First-principles data

Q: What does HSE06 hybrid DFT give for As on N's site next to Mn on Ga's site in wurtzite GaN in P63mc (charge +2, spin 1, about C3v symmetry, nucleus: Mn with 3 N at 1.80 to 1.81 Å and 1 As at 2.23 Å, part of the defect and with the most spin) (remark: not checked against measurements)?
A: The ⁵⁵Mn quadrupole coupling constant CQ is 4.91 MHz and the asymmetry of the EFG tensor is 0.00.